We ran RPBE//rev-vdW-DF2 on MoO2Cl2 adsorbed on Mo(110) precovered with 8.0 Cl per nm² (1.12 nm² cell) (remark: a rough estimate, and no saddle; the path's top lies elsewhere) and found that its penetration energy of the molecule through the preadsorbed layer vs. gas phase is 1.36 eV.
When the dimer-to-monomer reaction (MgF2)2 → MgF2 + MgF2 in the vapor phase is calculated with r2SCAN-D4//ωB97X-D3(BJ) (remark: not checked against measurements), the bond dissociation energy (BDE) at 0 K is 2.61 eV.
When TiO2 in the rutile structure with Ga on 2 of the Ti sites and 1 O site left vacant in 8 formula units (most stable candidate in the search, (101) layer of P1 symmetry locked in plane to the MoO2 lattice, rutile prototype axes) is calculated with DFT (LDA) (remark: the same calculation in r2SCAN+rVV10 missed its lab check; for one orientation of the dopants; r2SCAN+rVV10 missed a lab check of how strain shifts anatase's soft mode; undoped rutile TiO2 comes out much too soft), the polar soft-mode frequency ωSM along a is 74 cm⁻¹, the polar soft-mode frequency ωSM along b is 70 cm⁻¹, the polar soft-mode frequency ωSM along c is 132 cm⁻¹, the relative contribution of the soft mode to the lattice dielectric constant along a is 0.30, the fraction of the b-axis ionic permittivity due to the soft mode is 0.31 and the relative weight of the soft mode in the phonon part of the permittivity (E ∥ c) is 0.34.
We ran RPBE on r2SCAN+rVV10 geometries on one Mg atom on free-standing monolayer 1H-MoSe2 with a vacancy of one Mo and all its six Se neighbours (remark: the same calculation in r2SCAN+rVV10 missed its lab check; the empty opening is metastable) and found that its −ΔE_ads at the most stable site, relative to the free atom is 3.44 eV and its ΔE at the most stable site, relative to an adatom on the defect-free sheet is -3.43 eV.
We ran hybrid DFT (HSE06) on Mg on Al's site next to a vacancy of Al in wurtzite AlN [P63mc] (in the lowest form on its migration path) (remark: the pair may not be bound; a rival form or path lies close; not checked against measurements) and found that its minimum principal component of the elastic dipole tensor, charge state -4, Fermi level at the valence band maximum (positive for expansion) is -10.7 eV, its intermediate principal component of the defect elastic dipole in charge state -4, Fermi energy at the valence-band maximum, positive for a defect that expands the host is 35.3 eV and its largest eigenvalue of the defect force-dipole tensor at charge -4, with the Fermi level at the valence band edge (positive when the defect expands the lattice) is 36.1 eV.
We ran DLPNO-CCSD(T)/CBS//B3LYP-D4 plus ωB97M-V/SMD solvation on the aqueous cleavage of the Si-H bond of SiH(SiH3)2-H (a cluster model of silicon) by HCl (3 further explicit waters, etchant at 1 mol/L, its parts already together, direct path with no adduct) (remark: this method missed its lab check; the change with temperature is unreliable) and found that its common logarithm of the transition-state theory (TST) rate per bond per second with 1 molar pre-associated etchant at 80 °C is -4.9.
We ran r2SCAN+rVV10//PBE0-D3(BJ) on the gas-phase reaction Si(CH3)3(OCH(CH2N(CH3)2)(CH3)) → CH3N(CH3)CH2CHCH2 + Si(CH3)3(OH) (remark: not checked against measurements) and found that its enthalpy of reaction at 298 K is 70.5 kJ/mol.
We ran r2SCAN-D4//ωB97X-D3(BJ) on the gas-phase DI process e⁻ + PtCl(CO)2 → 2e⁻ + PtCl(CO)⁺ + CO (remark: not checked against measurements) and found that its thermochemical threshold at 0 K is 11.23 eV.